Calculated properties

When a C atom (in a molecule with no bond to the surface; bonded to 3 H and C) of intact adsorbed butanal on α-cristobalite SiO2(101) surface with 2.4 OSi(CH3)3 and 2.4 OH groups per nm² (surface concentration Γ = 0.61 nm⁻²) is calculated with r2SCAN ΔSCF on r2SCAN+rVV10 geometries (remark: not checked against measurements; one of several forms of this termination; at best metastable, as a reacted form is lower), the core-level C 1s binding-energy shift (relative to C bonded to 3 H and C in gaseous butanal) is -0.66 eV, the initial-state part of the C 1s shift (relative to C bonded to 3 H and C in gaseous butanal) is 0.13 eV and the final-state (screening) part of the C 1s shift (relative to C bonded to 3 H and C in gaseous butanal) is -0.79 eV. When a C atom (bonded to H and 2 C; one of 3 alike) of intact adsorbed pyridine on non-crystalline Al2O3 carrying 7.2 fluorine atoms per nm² of surface (surface concentration Γ = 0.90 nm⁻²) is calculated with PBEsol ΔSCF on r2SCAN+rVV10 geometries (remark: not checked against measurements; one small patch, and a learned potential made the glass; the surface is metastable, as it has a lower form), the ΔE_B(C 1s) vs. C bonded to H and 2 C in pyridine gas, averaged over 3 such atoms is 1.18 eV. We ran r2SCAN ΔSCF on r2SCAN+rVV10 geometries on a C atom (bonded to H and 2 C, and to Ru of the surface; one of 3 alike) of intact adsorbed aniline on bare Ru(0001) (coverage 0.99 per nm²) (remark: not checked against measurements) and found that its core-level C 1s binding-energy shift (relative to C bonded to H and 2 C in gaseous aniline, a mean over 3 such atoms, after adding the adsorbate-free surface's work function) is -0.21 eV, its initial-state part of the C 1s shift (relative to C bonded to H and 2 C in gaseous aniline, a mean over 3 such atoms, after adding the adsorbate-free surface's work function) is 2.41 eV and its final-state (screening) part of the C 1s shift (relative to C bonded to H and 2 C in gaseous aniline, a mean over 3 such atoms, after adding the adsorbate-free surface's work function) is -2.62 eV. We ran r2SCAN ΔSCF on r2SCAN+rVV10 geometries on a C atom (bonded to 2 H, O and C) of intact adsorbed EtOH on fluorinated (001) surface of monoclinic HfO2 with a bridging F coverage of 7.6 nm⁻² (surface concentration Γ = 0.95 nm⁻²) (remark: not checked against measurements; one of several forms of this termination; the surface is metastable, as it has a lower form) and found that its core-level C 1s binding-energy shift relative to C bonded to 2 H, O and C in gaseous EtOH is 0.05 eV, its initial-state part of the C 1s shift (relative to C bonded to 2 H, O and C in gaseous EtOH) is 1.30 eV and its final-state (screening) part of the C 1s shift (relative to C bonded to 2 H, O and C in gaseous EtOH) is -1.25 eV. We ran r2SCAN ΔSCF on r2SCAN+rVV10 geometries on a C atom (bonded to 2 H, N and C; C-N 1.45 Å, C-C 1.53 Å; one of 3 alike) of intact adsorbed Hf(NEtMe)4 on bare, unpassivated (10-10) AlN (surface concentration Γ = 0.59 nm⁻²) (remark: not checked against measurements; partly dissociated, with a bond stretched by over 18%; at best metastable, as a reacted form is lower) and found that its XPS chemical shift of C 1s vs. C bonded to 2 H, N and C in Hf(NEtMe)4(g) is 0.18 eV, its initial-state contribution to the C 1s core-level shift relative to C bonded to 2 H, N and C in gaseous Hf(NEtMe)4 is 1.11 eV and its screening contribution to the C 1s binding-energy shift relative to gas-phase tetrakis(ethylmethylamido)hafnium (C bonded to 2 H, N and C) is -0.93 eV. We ran PBEsol ΔSCF on r2SCAN+rVV10 geometries on a C atom (in C5H7NiO2; bonded to H and 2 C) of the adsorbed product of the step Si-H* + Ni(acac)2 → Si-Ni(acac)* + Hacac on silicon (100) surface in the 2×1 reconstruction with one hydrogen atom bonded to each dimer atom (surface concentration Γ = 0.85 nm⁻²) (remark: not checked against measurements; the product may have lower forms) and found that its core-level C 1s binding-energy shift (relative to C bonded to H and 2 C in gaseous Ni(acac)2) is -1.03 eV. When a C atom (bonded to O and 2 C; one of 2 alike) of intact adsorbed 2,2,6,6-tetramethyl-3,5-heptanedione (enol) on uncovered (111) face of copper (surface concentration Γ = 0.67 nm⁻²) is calculated with PBEsol ΔSCF on r2SCAN+rVV10 geometries (remark: not checked against measurements), the core-level C 1s binding-energy shift (relative to C bonded to O and 2 C in gaseous Hthd, a mean over 2 such atoms, after adding the adsorbate-free surface's work function) is -1.51 eV. When a C atom (bonded to 3 H and C; C-C 1.52 Å) of intact adsorbed Hf(OEt)4 on uncovered (110) face of molybdenum (surface concentration Γ = 0.65 nm⁻²) is calculated with r2SCAN ΔSCF on r2SCAN+rVV10 geometries (remark: not checked against measurements; a charge-transfer final state, so the main line may lie higher), the core-level C 1s binding-energy shift (relative to C bonded to 3 H and C in gaseous Hf(OEt)4, 1.52 Å from its heavy neighbour, after adding the adsorbate-free surface's work function) is -0.92 eV and the final-state (screening) part of the C 1s shift (relative to C bonded to 3 H and C in gaseous Hf(OEt)4, 1.52 Å from its heavy neighbour, after adding the adsorbate-free surface's work function) is -1.72 eV. We ran PBEsol ΔSCF on r2SCAN geometries on a defect pair of a Si-on-C antisite defect and F in an interstitial position in 4H-silicon carbide (4H polytype, charge +3, on the C site with 4 Si at 1.89 Å, atom: C with 5 Si at 1.89 to 2.06 Å, 4.4 Å from the defect) (remark: such values missed their lab check) and found that its C 1s core-level shift relative to the same site in the perfect crystal is 2.03 eV and its C 1s core-level shift with respect to the site-averaged pristine bulk value is 2.06 eV. When a C atom (in C12H29N3Ta; bonded to 3 H and C; one of 7 alike) of the adsorbed product of the step N-H* + Ta(NtBu)(NEt2)3 → N-Ta(NtBu)(NEt2)2* + HNEt2 on β-Si3N4 (0001) with surface densities of 6.0 nm⁻² for NH2 and 6.0 nm⁻² for NH (surface concentration Γ = 0.67 nm⁻²) is calculated with r2SCAN ΔSCF on r2SCAN+rVV10 geometries (remark: not checked against measurements; the product may have lower forms), the core-level C 1s binding-energy shift (relative to C bonded to 3 H and C in gaseous Ta(NtBu)(NEt2)3, C-C 1.53 Å) is -0.68 eV, the initial-state part of the C 1s shift (relative to C bonded to 3 H and C in gaseous Ta(NtBu)(NEt2)3, C-C 1.53 Å) is 0.01 eV and the final-state (screening) part of the C 1s shift (relative to C bonded to 3 H and C in gaseous Ta(NtBu)(NEt2)3, C-C 1.53 Å) is -0.69 eV. When a C atom (bonded to 3 H and O; one of 3 alike) of intact adsorbed Si(nPr)(OMe)3 on hydroxylated (-111) surface of monoclinic ZrO2 with 4.5 bridging OH groups per nm² (surface concentration Γ = 0.75 nm⁻²) is calculated with r2SCAN ΔSCF on r2SCAN+rVV10 geometries (remark: not checked against measurements; a bond of the surface opens), the core-level C 1s binding-energy shift (relative to C bonded to 3 H and O in gaseous Si(nPr)(OMe)3, a mean over 3 such atoms) is -0.47 eV, the initial-state part of the C 1s shift (relative to C bonded to 3 H and O in gaseous Si(nPr)(OMe)3, a mean over 3 such atoms) is 0.81 eV and the final-state (screening) part of the C 1s shift (relative to C bonded to 3 H and O in gaseous Si(nPr)(OMe)3, a mean over 3 such atoms) is -1.28 eV. When a C atom (in C2H5; bonded to 2 H and C, and to Ti of the surface) of the adsorbed product of the step AlEt3 → AlEt2* + Et* on bare, unpassivated (100) TiN (surface concentration Γ = 0.86 nm⁻²) is calculated with PBEsol ΔSCF on r2SCAN+rVV10 geometries (remark: not checked against measurements; the product may have lower forms), the core-level C 1s binding-energy shift (relative to C bonded to 3 H and C in gaseous AlEt3, after adding the adsorbate-free surface's work function) is -4.13 eV. We ran PBEsol ΔSCF on r2SCAN+rVV10 geometries on a C atom (bonded to 3 H and Si; one of 3 alike) of intact adsorbed SiMe3(OMe) on clean Ge(100)-p(2×2) with buckled dimers (surface concentration Γ = 0.78 nm⁻²) (remark: not checked against measurements) and found that its ΔBE(C 1s) referenced to C with 3 H neighbors and one Si neighbor in gaseous SiMe3(OMe) is -0.56 eV. We ran r2SCAN ΔSCF on r2SCAN+rVV10 geometries on a C atom (bonded to 3 H and Al) of intact adsorbed AlMe2(OiPr) on uncovered (110) face of tungsten (surface concentration Γ = 0.88 nm⁻²) (remark: not checked against measurements; at best metastable, as a reacted form is lower) and found that its C 1s CLS (reference: C bonded to 3 H and Al in gas-phase Al(CH3)2(OiPr), work function φ of the adsorbate-free surface added) is -1.27 eV, its initial-state part of the C 1s shift (relative to C bonded to 3 H and Al in gaseous AlMe2(OiPr), after adding the adsorbate-free surface's work function) is 0.73 eV and its final-state (screening) part of the C 1s shift (relative to C bonded to 3 H and Al in gaseous AlMe2(OiPr), after adding the adsorbate-free surface's work function) is -2.00 eV.